Simulation summary

Crystal & Symmetry & Case & Theory & Remark & Segregation energy to the dislocation for charge state -1, sign chosen so that positive means attraction [eV] \\
\hline
gallium arsenide GaAs & F-43m & Ge substituting for As at the As core of a 90° Shockley partial, Burgers vector 1/6⟨112⟩, line along ⟨110⟩, glide plane (111), core structure: glide set, with the double-period reconstruction, one defect per 16.0 Å of line & HSE06 on r2SCAN geometries & the same calculation in r2SCAN missed its lab check in Si; includes the potential of a charged line, which depends on the cell & 0.95 \\